Q: What does r2SCAN meta-GGA give for an O atom (neighbours Zn at 1.83 Å (which has 3 O), Ga at 1.88 Å (4 O), In at 2.08 Å (4 O); 3.21 Å from the defect) at an O vacancy (charge +2; the missing O was bonded to 2 In and 1 Zn; nearest metals Zn at 2.4 Å, Zn at 2.8 Å, In at 2.9 Å, Ga at 3.9 Å and Zn at 4.0 Å) in reduced-density amorphous InGaZnO4 (ρ = 4.75 g cm⁻³) (remark: not checked against measurements; a learned potential made the glass; includes a lasting rearrangement of the glass; without the cell's charged background, about 0.2 eV higher per unit of positive charge; with the core hole its sign may differ)?
A: The initial-state O 1s binding-energy shift (relative to its element's mean in the defect-free film) is 0.49 eV and the initial-state O 1s binding-energy shift (relative to the same atom without the defect) is 0.77 eV.